[r²SCAN+rVV10] amorphous Al2SiO5, reaction Al-O + H2 → Al-H + H-O of one molecule with one Al-O bond, at one 1.87 Å bond picked as typical, with the attacked Al bonded to 5 O, and the leaving O to 4 Al at angles of 84°, 123° and 138° to the bond, in the product (remark: a learned potential made the glass; other bonds change too): Al(attacked)–O(leaving) distance = 3.02 Å, Al–H distance (attacked atom to the molecule's attacking atom) = 1.72 Å, r(attacking H···transferred H) = 3.18 Å, O(leaving)–H(transferred) distance = 0.98 Å